Calculated properties

clean Mo(110) surface, surface Mo atom (bonded to 10 Mo, and to O of the adsorbate; 0.1 Å above the adsorbate-free surface's top heavy atom; one of 3 alike) beside intact adsorbed acetic acid, at a coverage of 0.89/nm²
functional: r2SCAN+rVV10
d_min(Mo–Mo): 2.63 angstrom
longest Mo-Mo bond distance: 3.17 angstrom
d(Mo–O_ads): 2.18 angstrom